Computed values

Within r2SCAN, a Zn atom (bonded to 4 O; 3.37 Å from the defect) at an O vacancy (charge +2; the missing O was bonded to 3 Ga; nearest metals Ga at 2.5 Å, Ga at 3.3 Å, Zn at 3.3 Å, Zn at 3.4 Å and Ga at 3.5 Å) in amorphous Ga-Zn oxide (Ga:Zn = 2:1) (remark: not checked against measurements; a learned potential made the glass; includes a lasting rearrangement of the glass; without the cell's charged background, about 0.2 eV higher per unit of positive charge; with the core hole its sign may differ) is found to have an initial-state zinc 1s core-electron binding energy minus its mean value in the film without defects of -0.27 eV and a ΔEB(Zn 1s, initial state) with respect to the same site in the defect-free cell of -0.05 eV.
Within r2SCAN, a Zn atom (bonded to 3 O; to 4 O without the defect; 2.70 Å from the defect) at an O vacancy holding one H (charge -1; as H on metal; the missing O was bonded to 1 In, 1 Ga and 2 Zn; nearest metals Ga at 1.8 Å, Zn at 2.1 Å, In at 2.4 Å, Zn at 2.7 Å and Ga at 3.2 Å) in amorphous In-Ga-Zn oxide (In:Ga:Zn = 3:2:1) (remark: not checked against measurements; a learned potential made the glass; it may ionize in a larger cell; metals trap two of the electrons, and in HSE06 such forms are almost never as stable as charge +1; without the cell's charged background, about 0.2 eV higher per unit of positive charge; with the core hole its sign may differ) is found to have an initial-state zinc 1s core-electron binding energy minus its mean value in the film without defects of 0.65 eV and a ΔEB(Zn 1s, initial state) with respect to the same site in the defect-free cell of 0.75 eV.